DFT results

r²SCAN+rVV10 predicts that Rb2PdI2Br4 (space group I4/mmm) has a Rb 4p orbital occupancy per atom of 6.0, a centre of gravity of the occupied Rb 4p states with respect to the top of the valence band of -10.18 eV, a Pd 4d orbital occupancy per atom of 8.8, a centre of gravity of the occupied Pd 4d states with respect to the top of the valence band of -2.73 eV, an I 5p orbital occupancy per atom of 5.1 and a centre of gravity of the occupied I 5p states with respect to the top of the valence band of -1.79 eV.
r²SCAN+rVV10 gives orthorhombic thallium gadolinium silver telluride (TlGdAgTe3) (space group Cmcm) a Tl 6s orbital occupancy per atom of 1.9, a centroid of the occupied Tl 6s PDOS (EF = 0) of -4.65 eV, a Tl 6p orbital occupancy per atom of 1.1, an Ag 4d orbital occupancy per atom of 9.8, a centroid of the occupied Ag 4d PDOS (EF = 0) of -4.25 eV and a Gd 5d orbital occupancy per atom of 2.0.
r²SCAN+rVV10 gives Cd5TeS4 (space group R3m) a S 3p orbital occupancy per atom of 5.2 and a centre of gravity of the occupied S 3p states with respect to the top of the valence band of -3.32 eV.
r2SCAN gives rhombohedral lithium zinc fluoride (LiZnF3) (space group R3c) a Zn 3d orbital occupancy per atom of 10, a centre of gravity of the occupied Zn 3d states with respect to the top of the valence band of -2.88 eV, a F 2p orbital occupancy per atom of 5.8 and a centre of gravity of the occupied F 2p states with respect to the top of the valence band of -2.61 eV.
r2SCAN gives Ba2Pt6SiSb (space group C2/m) a Sb 5s orbital occupancy per atom of 1.6, a centroid of the occupied Sb 5s PDOS (EF = 0) of -10.54 eV, a Sb 5p orbital occupancy per atom of 3.6 and a centroid of the occupied Sb 5p PDOS (EF = 0) of -4.15 eV.
r²SCAN+rVV10 gives CsTlCeCl6 (space group P-31c) a Cs 5p orbital occupancy per atom of 6.0, a centre of gravity of the occupied Cs 5p states with respect to the top of the valence band of -6.10 eV, a Tl 6s orbital occupancy per atom of 2.0, a centre of gravity of the occupied Tl 6s states with respect to the top of the valence band of -2.40 eV, a Tl 6p orbital occupancy per atom of 0.7 and a Ce 5d orbital occupancy per atom of 2.0.
r2SCAN gives BaIr2Sn2 (space group I4/mmm) a Ba 5p orbital occupancy per atom of 6.0, a centroid of the occupied Ba 5p PDOS (EF = 0) of -13.19 eV, an Ir 5d orbital occupancy per atom of 8.2, a centroid of the occupied Ir 5d PDOS (EF = 0) of -2.71 eV, a Sn 5s orbital occupancy per atom of 1.5 and a centroid of the occupied Sn 5s PDOS (EF = 0) of -7.80 eV.
r2SCAN predicts that monoclinic Ni2Au3Zn4 intermetallic (space group C2/m) has a Ni 3d orbital occupancy per atom of 9.1, a centroid of the occupied Ni 3d PDOS (EF = 0) of -1.37 eV, an Au 5d orbital occupancy per atom of 9.7, a centroid of the occupied Au 5d PDOS (EF = 0) of -5.24 eV, a Zn 3d orbital occupancy per atom of 10 and a centroid of the occupied Zn 3d PDOS (EF = 0) of -7.71 eV.
r2SCAN gives G-phase Mg6Ni16Ge7 a Ni 3d orbital occupancy per atom of 9.0, a centroid of the occupied Ni 3d PDOS (EF = 0) of -1.98 eV, a Ge 4s orbital occupancy per atom of 1.5, a centroid of the occupied Ge 4s PDOS (EF = 0) of -9.99 eV, a Ge 4p orbital occupancy per atom of 3.5 and a centroid of the occupied Ge 4p PDOS (EF = 0) of -4.44 eV.
r2SCAN predicts that orthorhombic Co2Pd intermetallic (space group Pnma) has a Co 3d orbital occupancy per atom of 7.7, a centroid of the occupied Co 3d PDOS (EF = 0) of -2.70 eV, a Pd 4d orbital occupancy per atom of 9.3 and a centroid of the occupied Pd 4d PDOS (EF = 0) of -3.70 eV.
r2SCAN gives monoclinic Mg2Ir3Zn6 intermetallic (space group C2/m) an Ir 5d orbital occupancy per atom of 8.6, a centroid of the occupied Ir 5d PDOS (EF = 0) of -2.43 eV, a Zn 3d orbital occupancy per atom of 10 and a centroid of the occupied Zn 3d PDOS (EF = 0) of -7.44 eV.
r²SCAN+rVV10 gives LiAl(NH2)4 (space group P21/c) an Al 3p orbital occupancy per atom of 0.9, a centre of gravity of the occupied Al 3p states with respect to the top of the valence band of -3.04 eV, a N 2p orbital occupancy per atom of 4.5, a centre of gravity of the occupied N 2p states with respect to the top of the valence band of -3.02 eV, a H 1s orbital occupancy per atom of 0.4 and a centre of gravity of the occupied H 1s states with respect to the top of the valence band of -5.47 eV.
r²SCAN+rVV10 gives orthorhombic CON6 (carbonyl azide) (space group Pnma) a C 2p orbital occupancy per atom of 1.7, a centre of gravity of the occupied C 2p states with respect to the top of the valence band of -6.35 eV, an O 2p orbital occupancy per atom of 4.6, a centre of gravity of the occupied O 2p states with respect to the top of the valence band of -2.75 eV, a N 2p orbital occupancy per atom of 2.9 and a centre of gravity of the occupied N 2p states with respect to the top of the valence band of -4.67 eV.
r2SCAN predicts that ZrTi3As2 (space group I4mm) has a Zr 4d orbital occupancy per atom of 3.3, a centroid of the occupied Zr 4d PDOS (EF = 0) of -2.50 eV, a Ti 3d orbital occupancy per atom of 3.0, a centroid of the occupied Ti 3d PDOS (EF = 0) of -1.56 eV, an As 4s orbital occupancy per atom of 1.5 and a centroid of the occupied As 4s PDOS (EF = 0) of -12.11 eV.
r2SCAN predicts that tetragonal YCu3Ga4 intermetallic (space group P4/mmm) has an Y 4d orbital occupancy per atom of 2.1, a centroid of the occupied Y 4d PDOS (EF = 0) of -2.35 eV, a Cu 3d orbital occupancy per atom of 9.7, a centroid of the occupied Cu 3d PDOS (EF = 0) of -3.64 eV, a Ga 4s orbital occupancy per atom of 1.2 and a centroid of the occupied Ga 4s PDOS (EF = 0) of -6.59 eV.
r2SCAN predicts that cubic Rh2CrGa intermetallic (space group Fm-3m) has a Ga 4p orbital occupancy per atom of 2.2 and a centroid of the occupied Ga 4p PDOS (EF = 0) of -4.05 eV.
r2SCAN gives Ti4InC2Sb (space group P-6m2) a Ti 3d orbital occupancy per atom of 2.9, a centroid of the occupied Ti 3d PDOS (EF = 0) of -2.49 eV, an In 5s orbital occupancy per atom of 1.2, a centroid of the occupied In 5s PDOS (EF = 0) of -5.45 eV, an In 5p orbital occupancy per atom of 2.3 and a centroid of the occupied In 5p PDOS (EF = 0) of -2.77 eV.
r2SCAN gives HfRu5Ga4 (space group P4/mmm) a Hf 5d orbital occupancy per atom of 2.8, a centroid of the occupied Hf 5d PDOS (EF = 0) of -2.77 eV, a Ru 4d orbital occupancy per atom of 7.5, a centroid of the occupied Ru 4d PDOS (EF = 0) of -2.10 eV, a Ga 4s orbital occupancy per atom of 1.0 and a centroid of the occupied Ga 4s PDOS (EF = 0) of -7.36 eV.
r2SCAN gives hexagonal C1 Te1 Ti2 (space group P63/mmc) a Te 5p orbital occupancy per atom of 4.4 and a centroid of the occupied Te 5p PDOS (EF = 0) of -4.32 eV.
r²SCAN+rVV10 gives triclinic C5H8BrIN2OS (space group P-1) a N 2p orbital occupancy per atom of 3.5, a centre of gravity of the occupied N 2p states with respect to the top of the valence band of -6.21 eV, a S 3p orbital occupancy per atom of 4.0, a centre of gravity of the occupied S 3p states with respect to the top of the valence band of -2.68 eV, an I 5p orbital occupancy per atom of 4.8 and a centre of gravity of the occupied I 5p states with respect to the top of the valence band of -1.53 eV.
r2SCAN gives PdZn2In (space group P63/mmc) a Pd 4d orbital occupancy per atom of 9.4, a centroid of the occupied Pd 4d PDOS (EF = 0) of -3.64 eV, a Zn 3d orbital occupancy per atom of 10, a centroid of the occupied Zn 3d PDOS (EF = 0) of -7.55 eV, an In 5s orbital occupancy per atom of 1.4 and a centroid of the occupied In 5s PDOS (EF = 0) of -5.98 eV.
r2SCAN predicts that orthorhombic Cr5MnCo6 intermetallic (space group Cmmm) has a Cr 3d orbital occupancy per atom of 5.2, a centroid of the occupied Cr 3d PDOS (EF = 0) of -2.06 eV, a Mn 3d orbital occupancy per atom of 5.7, a centroid of the occupied Mn 3d PDOS (EF = 0) of -2.43 eV, a Co 3d orbital occupancy per atom of 7.8 and a centroid of the occupied Co 3d PDOS (EF = 0) of -2.31 eV.
r2SCAN predicts that monoclinic calcium magnesium fluoride (CaMg2F6) (space group C2/m) has a F 2p orbital occupancy per atom of 5.8 and a centre of gravity of the occupied F 2p states with respect to the top of the valence band of -1.13 eV.
r2SCAN predicts that orthorhombic Mg1 O5 Te2 (space group Pbcn) has a Te 5s orbital occupancy per atom of 1.4, a centre of gravity of the occupied Te 5s states with respect to the top of the valence band of -8.70 eV, a Te 5p orbital occupancy per atom of 1.9, a centre of gravity of the occupied Te 5p states with respect to the top of the valence band of -5.07 eV, an O 2p orbital occupancy per atom of 5.1 and a centre of gravity of the occupied O 2p states with respect to the top of the valence band of -3.48 eV.
r2SCAN predicts that EuHf(BO3)2 (space group R-3) has a Eu 5d orbital occupancy per atom of 0.7, a centre of gravity of the occupied Eu 5d states with respect to the top of the valence band of -7.23 eV, a Eu 4f orbital occupancy per atom of 7.0, a centre of gravity of the occupied Eu 4f states with respect to the top of the valence band of -0.07 eV, a Hf 5d orbital occupancy per atom of 1.7 and a centre of gravity of the occupied Hf 5d states with respect to the top of the valence band of -8.07 eV.
r2SCAN predicts that tetragonal calcium nickel aluminum germanide (Ca2Ni3AlGe4) (space group P-4m2) has a Ni 3d orbital occupancy per atom of 8.9, a centroid of the occupied Ni 3d PDOS (EF = 0) of -1.99 eV, an Al 3p orbital occupancy per atom of 2.3, a centroid of the occupied Al 3p PDOS (EF = 0) of -4.46 eV, a Ge 4s orbital occupancy per atom of 1.5 and a centroid of the occupied Ge 4s PDOS (EF = 0) of -8.93 eV.
r²SCAN+rVV10 gives monoclinic lanthanum zinc selenide (La6ZnSe5) (space group C2/m) a Se 4p orbital occupancy per atom of 4.5 and a centroid of the occupied Se 4p PDOS (EF = 0) of -4.25 eV.
r2SCAN gives hexagonal MgGa4Al intermetallic (space group P6/mmm) a Ga 4s orbital occupancy per atom of 1.2, a centroid of the occupied Ga 4s PDOS (EF = 0) of -5.90 eV, a Ga 4p orbital occupancy per atom of 2.2, a centroid of the occupied Ga 4p PDOS (EF = 0) of -4.10 eV, an Al 3p orbital occupancy per atom of 1.8 and a centroid of the occupied Al 3p PDOS (EF = 0) of -4.82 eV.
r2SCAN predicts that KRaSiO3(OH) (space group P21) has a K 3p orbital occupancy per atom of 6.0, a centre of gravity of the occupied K 3p states with respect to the top of the valence band of -12.12 eV, a H 1s orbital occupancy per atom of 0.3, a centre of gravity of the occupied H 1s states with respect to the top of the valence band of -6.78 eV, a Si 3p orbital occupancy per atom of 0.9 and a centre of gravity of the occupied Si 3p states with respect to the top of the valence band of -3.27 eV.
r²SCAN+rVV10 predicts that orthorhombic Cl2 I1 O2 Rb1 (space group Cmcm) has an O 2p orbital occupancy per atom of 4.9 and a centre of gravity of the occupied O 2p states with respect to the top of the valence band of -1.70 eV.
r²SCAN+rVV10 predicts that tetragonal Fr2 K1 Po4 Ta1 (space group I-42m) has a K 3p orbital occupancy per atom of 6.0, a centre of gravity of the occupied K 3p states with respect to the top of the valence band of -14.03 eV, a Ta 5d orbital occupancy per atom of 3.7, a centre of gravity of the occupied Ta 5d states with respect to the top of the valence band of -1.65 eV, a Po 6p orbital occupancy per atom of 4.7 and a centre of gravity of the occupied Po 6p states with respect to the top of the valence band of -1.25 eV.
r²SCAN+rVV10 predicts that monoclinic C12H20N2O2S (space group P21) has a C 2p orbital occupancy per atom of 2.8, a centre of gravity of the occupied C 2p states with respect to the top of the valence band of -4.46 eV, a H 1s orbital occupancy per atom of 0.7, a centre of gravity of the occupied H 1s states with respect to the top of the valence band of -4.53 eV, an O 2p orbital occupancy per atom of 4.6 and a centre of gravity of the occupied O 2p states with respect to the top of the valence band of -3.42 eV.